Calculated properties

We ran LAK on r²SCAN geometries on an O atom (bonded to 4 Zn; 3.06 Å from the defect) at an O vacancy holding one H (charge +1; as H on metal; the missing O was bonded to 2 Ga and 1 Zn; nearest metals Ga at 1.7 Å, Zn at 2.1 Å, Ga at 2.4 Å, Zn at 3.5 Å and Zn at 3.6 Å) in amorphous In-Ga-Zn oxide (In:Ga:Zn = 1:1:2) (remark: such values missed their lab check; a learned potential made the glass) and found that its quadrupole coupling C_Q of ¹⁷O is 1.98 MHz.
We ran r2SCAN on an O atom (bonded to 2 In and 1 Ga; 2.97 Å from the defect) at an O vacancy (charge 0; the missing O was bonded to 4 In; nearest metals In at 1.7 Å, In at 2.1 Å, In at 2.1 Å, In at 2.3 Å and Ga at 3.3 Å) in amorphous In-Ga-Zn oxide (In:Ga:Zn = 3:2:1) (remark: such values missed their lab check; a learned potential made the glass) and found that its quadrupole coupling C_Q of ¹⁷O is 5.23 MHz and its field-gradient asymmetry η is 0.29.
When an O atom (bonded to 2 In and 1 Ga; to 1 In and 2 Ga without the defect; 3.38 Å from the defect) at an O vacancy (charge +2; the missing O was bonded to 2 Ga; nearest metals Ga at 2.7 Å, Ga at 2.7 Å, Ga at 2.9 Å, Ga at 2.9 Å and Ga at 3.4 Å) in In-Ga-O in the amorphous phase (In:Ga at. ratio 1:5) is calculated with r2SCAN (remark: such values missed their lab check; a learned potential made the glass; includes a lasting rearrangement of the glass; the sign means little, as η is near 1), the quadrupole coupling C_Q of ¹⁷O is 3.79 MHz and the field-gradient asymmetry η is 0.93.
We ran HSE06 on r²SCAN geometries on an O atom (bonded to 3 In and 1 Zn at 2.11 to 2.26 Å) in In-Zn-O in the amorphous phase (In:Zn at. ratio 2:1) (melt-quench model no. 7, without defects) (remark: such values missed their lab check; a learned potential made the glass) and found that its quadrupole coupling C_Q of ¹⁷O is 2.85 MHz.